Calculated properties

| formula | symmetry | case | method | remark | result |
|---|---|---|---|---|---|
| Ag3Al | C2/c | - | r2SCAN | - | near-Fermi-level density of states (DOS, window half-width ≈ 0.2 eV) 0.252 states/eV per atom |
| HfPo(001) surface | Fm-3m | film 11.9 angstroms in thickness | HSE06 | - | near-Fermi-level density of states (DOS, window half-width ≈ 0.2 eV) 0.885 states/eV per atom |
| LaAuGa2 | R-3m | Ge(Ga), 1 out of 16 | PBEsol | - | substitutional energy -0.07 eV |
| Zr2Sn(101) surface | I4/mcm | film 6.6 angstroms in thickness | r2SCAN | - | vacuum work function 3.54 eV |
| CoPtNi2Si5 | P3m1 | - | PBEsol | - | average volume per atom 13.3 A^3/atom |
| NiAu2In | I4/mmm | - | r2SCAN | - | lattice constant a 4.095 angstrom; lattice parameter c 7.843 angstrom; mass density 14.33 g/cm3; mean nearest-neighbour distance 2.835 angstrom; shortest interatomic distance d_min 2.835 angstrom |
| Ba2Cu2S3O | Fmmm | - | HSE12s | - | near-Fermi-level density of states (DOS, window half-width ≈ 0.4 eV) 0.257 states/eV per atom; maximum phonon frequency at Γ (simulation cell) 395.4 1/cm |
| Mn2Pt6Ni(010) surface | Fmmm | film 11.3 angstroms in thickness | r2SCAN | not the ground state | vacuum work function 5.31 eV |
| Pt16Au2Ag9 | C2/m | distant dopant pair | HSE06 | - | near-Fermi-level density of states (DOS, window half-width ≈ 0.4 eV) 0.595 states/eV per atom |
| BaTlAs(11-20) surface | P3m1 | film 11.5 angstroms in thickness | PBEsol | - | E_surf 0.49 J m⁻² |
| Bi2SbAs5Te6 | Pm | - | PBEsol | - | average volume per atom 27.9 A^3/atom |
| FrK2NbO4 | I-42m | (100) surface, 9.7 Å film | PBEsol | - | ionisation energy 5.43 eV |
| Pb2CdSeTe2 | C2/m | - | PET-OMat-S (machine-learned potential) | - | bulk elastic modulus 29 GPa |
| Sc4RhGa3(110) surface | P4/mmm | film 4.7 angstroms in thickness | r2SCAN | - | E_surf 1.35 J m⁻² |
| L12 NbRu3 | - | Co(Ru), x_Co = 8.33% | HSE06 | - | near-Fermi-level density of states (DOS, window half-width ≈ 0.4 eV) 0.819 states/eV per atom |
| fluorite-type CoSi2 | Fm-3m | Mo(Co), 1 out of 8 | PET-OMat-S (machine-learned potential) | - | substitutional energy 1.67 eV |
| Ta5Pt(100) surface | C2/m | film 9.6 angstroms in thickness | SG4 | doubtful: it includes the strain energy of another functional's geometry | E_surf 3.69 J m⁻² |
| V6Nb | R-3 | - | r2SCAN | - | lattice constant a 11.31 angstrom; lattice parameter c 2.646 angstrom; mass density 6.768 g/cm3; mean nearest-neighbour distance 2.529 angstrom; average distance from V to its 8 nearest neighbors 2.619 angstrom |
| CuAuO2(10-10) surface | P63/mmc | film 12.9 angstroms in thickness | HISS | doubtful: this k-mesh is coarse for a metal | vacuum work function 6.85 eV |
| MoW2Ge3Si3 | Amm2 | - | r2SCAN | - | average distance from Mo to its 10 nearest neighbors 2.661 angstrom |
| MgZn3S2Se2 | P3m1 | As(S) (site 2 of 4), 1 out of 12 | PBEsol | doubtful: the moment doesn't fit the electron count, so bands are partly filled on this k-mesh | cell spin magnetic moment 0.556 μB; max. atomic spin moment ms 0.117 μB |
| Ti6MoCu(100) surface | I4/mmm | film 8.6 angstroms in thickness | PBEsol | - | theoretical band gap 0.00 eV |
| Cd2SeTe | Cm | - | PBEsol | - | average volume per atom 31.1 A^3/atom |
| FeSn2 | Fmmm | Cd(Sn) (site 2 of 2), 1 out of 24 | PBEsol | - | substitutional energy 0.47 eV |